Task: estimate the SevenNet-l3i5 (machine-learned potential) result for Se substituting for B in AlB2-type TaB2 in P6/mmm (1 in 16).
Answer: substitutional energy 4.92 eV